First-principles data

Calculations on PdAg in P-6m2 (on the lattice of AuAg) with DFT-PBE yield a computed band gap of 0.00 eV.